Simulation summary

HSE06 run on RbK2I3 [No. 164] finished: calculated widest gap near the Fermi level = 4.883 eV, calculated gap between filled and empty levels = 4.883 eV
PBEsol run on LaYIrGa [No. 38], (010) surface, 6.2 Å thin film finished: surface energy = 1.09 J/m2
PBEsol run on Y3ZnGa3Ge2 [No. 189], (10-10) surface, 18.3 Å thin film finished: density of states within about 0.2 eV of the Fermi level = 0.375 states/eV per atom
HSE06 run on VNbO4 [No. 8], neutral vanadium on the niobium site (site 2 of 2), 36-site supercell finished: density of states within about 0.4 eV of the Fermi level = 0.034 states/eV per atom, spin polarisation near the Fermi level = 88.23 %, net spin moment of the cell = 12 μB, largest spin moment on one atom = 1.539 μB
PBEsol run on CoCu2 [No. 10] finished: density of states within about 0.2 eV of the Fermi level = 0.818 states/eV per atom, spin polarisation near the Fermi level = -59.87 %, shear modulus (Hill average) = 69.09 GPa, Young's modulus (Hill average) = 184.4 GPa, largest spin moment on one atom = 1.613 μB, Poisson's ratio (Hill average) = 0.335
r2SCAN run on In4AlP3SbAs [No. 8] finished: electron effective mass = 0.07 m_e
r2SCAN run on Sc2Pd2Sn [P4/mbm] finished: bulk modulus = 112 GPa
r2SCAN run on Hf3Ta2NbC6 [No. 2] finished: lattice constant a = 3.212 Å, lattice constant b = 5.581 Å, lattice constant c = 8.496 Å
PBEsol run on Ag6Cu [No. 139], neutral nitrogen in an interstitial position, Cu-rich case, periodic cell with 35 atoms finished: formation energy = 2.40 eV
SOGGA run on ScCr2Ga4 [No. 139] finished: density of states within about 0.2 eV of the Fermi level = 0.613 states/eV per atom, spin polarisation near the Fermi level = 1.04 %, largest spin moment on one atom = 0.296 μB
HSE06 run on Tl3ClBr2 [No. 71], (001) surface, 13.7 Å thin film finished: surface energy = 0.12 J/m2
PBEsol run on PtPd3Ag2 [No. 11] finished: density of states within about 0.4 eV of the Fermi level = 0.993 states/eV per atom, shear modulus (Hill average) = 59.51 GPa, Young's modulus (Hill average) = 161.2 GPa, Poisson's ratio (Hill average) = 0.354, longitudinal speed of sound in a polycrystal = 4.461 km/s, transverse speed of sound in a polycrystal = 2.118 km/s
r2SCAN run on CaSc4Ni5 [No. 123] finished: lattice constant a = 3.196 Å, lattice constant c = 16.01 Å, density = 5.214 g/cm³, mean distance to the nearest neighbour = 2.709 Å, shortest distance between two atoms = 2.620 Å
PBEsol run on K3Ta2BiO9 [No. 164], hafnium at the tantalum position, 1 out of 4 (remark: doubtful) finished: net spin moment of the cell = 0.232 μB, largest spin moment on one atom = 0.030 μB
HISS run on δ-Cr finished: density of states within about 0.4 eV of the Fermi level = 0.378 states/eV per atom
BLYP run on ZrInSb2 [No. 38], neutral hydrogen in an interstitial position, 24-atom cell, chemical potentials of the pure elements (remark: doubtful: it includes the strain energy of another functional's geometry) finished: formation energy = 0.80 eV